Computed values

PET-OMat-S (machine-learned potential) run on CoIn₂TiO₆ [R3, #146], (0001) biaxial strain, ε = +2.25% finished: total energy per atom referenced to zero strain = 11.54 meV atom⁻¹, average in-plane normal stress (+ tensile, − compressive) = 6.710 GPa
TASK run on CrN [I4/mmm], -3% uniaxial strain along [100], other dimensions held finished: computed electronic band gap = 0.00 eV
r²SCAN run on brookite titanium dioxide, +4.5% shear, axes [010] and [001] finished: effective mass of electrons = 1.57 mₑ; vs measured: unstrained TiO2 (anatase, I41/amd): electron mass = 1 m_e (approximate)
SevenNet-l3i5 (machine-learned potential) run on Sr₂Ni₆Sn [C2/m, #12], uniaxial strain ε = +1% along [100] finished: atomic volume = 17.0 Å3/atom
r²SCAN run on MgPb₃S₃Se [R3m, #160] finished: effective mass of electrons = 0.28 mₑ
SevenNet-l3i5 (machine-learned potential) run on RuCo7 [P-6m2] finished: Hill-averaged shear modulus G_H = 83.64 GPa, VRH-averaged elastic modulus E = 217.3 GPa, single-crystal elastic constant C11 = 279.0 GPa, single-crystal elastic constant C12 = 138.4 GPa, single-crystal elastic constant C13 = 104.7 GPa, single-crystal elastic constant C33 = 372.5 GPa
PBEsol run on Ce₄Pt₃Au [Pmm2, #25] finished: computed electronic band gap = 0.00 eV
rSCAN run on CuCd2ScTe4 [Fmm2] finished: computed electronic band gap = 1.34 eV
MS-B86bl run on LaIrNbO₆ [P3̄1c, #163] finished: maximum atom-resolved spin moment = 0.634 μ_B
mTASK run on CsBe4As3 [P4/mmm] finished: computed direct gap E_g,dir = 1.875 eV
PBEsol run on Mg₂Pb₂S₃Se [Cmm2, #35] finished: atomic volume = 29.0 Å3/atom
PBEsol run on Ga₂Al₄Sb₃As₃ [P3m1, #156] (remark: without LO-TO splitting) finished: highest-frequency Γ mode without LO–TO splitting = 351 1/cm
PET-OMat-S (machine-learned potential) run on ilmenite-type LiNbO3 [R-3], +2.25% uniaxial strain along [1-100], other dimensions held finished: total energy per atom referenced to zero strain = 3.406 meV atom⁻¹, uniaxial stress (+ tensile, − compressive) = 4.104 GPa
MACE-MPA-0 (machine-learned potential) run on lead dioxide (PbO₂) [Fm3̄m, #225] finished: formation energy per atom = -0.93 eV/atom; vs measured: PbO2 (tetragonal, P42/mnm): formation enthalpy = -277.4 kJ/mol, or -0.9584 eV/atom (298 K)
MACE-MPA-0 (machine-learned potential) run on Co₃Ni [P6₃/mmc, #194], uniaxial strain ε = -2.4% along [11̄00] finished: total energy per atom referenced to zero strain = 5.929 meV atom⁻¹, uniaxial stress (+ tensile, − compressive) = -7.314 GPa
TPSS run on In3BN3P [Cm] finished: mean density of states in a window of roughly ±0.2 eV centred on E_F = 0.060 states/eV per atom